| Formula | Symmetry | System | Functional | Remark | a_iso(⁹¹Zr) [MHz] |
|---|---|---|---|---|---|
| HfZrO4 | Pc | Hf-site W (W_{Hf}), polar orthorhombic phase, Hf and Zr in alternate (001) planes, charge -2, spin 1, about C1 symmetry, nucleus: Zr with 7 O at 2.04 to 2.27 Å, 3.42 Å from the atom with the most spin | DD-PBE0 on HSE06 geometries | hardly checked against measurements for such a metal; this charge is never the stable one; the isotropic part is numerically unsure by about 3 MHz; the isotropic part lacks core polarization | -8.02 |
| baddeleyite-type HfO2 | - | Zr-Zr pair (Zr_{Hf}–Zr_{Hf}), charge -1, spin 1/2, about C1 symmetry, nucleus: Zr with 7 O at 2.10 to 2.27 Å, part of the defect, 3.29 Å from the atom with the most spin | PBEsol on HSE06 geometries | hardly checked against measurements for such a metal; much of the isotropic part may be the PAW potential's error; the isotropic part is numerically unsure by about 3 MHz; the orbital term is left out, and may be large; the isotropic part lacks core polarization | 30.3 |
| ZrSiO4 | I4_1/amd | vacancy-vacancy pair (V_{O}–V_{Si}), charge -1, spin 1/2, about C1 symmetry, nucleus: Zr with 8 O at 2.07 to 2.28 Å, 2.07 Å from the atom with the most spin | HSE06 | this charge is never the stable one; the isotropic part is numerically unsure by about 3 MHz; the isotropic part lacks core polarization | 3.19 |
| monoclinic ZrO2 | P21/c | Sc on Zr's site next to Ta on Zr's site, charge -1, spin 1/2, about C1 symmetry, nucleus: Zr with 7 O at 2.05 to 2.28 Å, 3.45 Å from the atom with the most spin | PBEsol on HSE06 geometries | hardly checked against measurements for such a metal; the isotropic part is numerically unsure by about 3 MHz; the isotropic part lacks core polarization | -12.6 |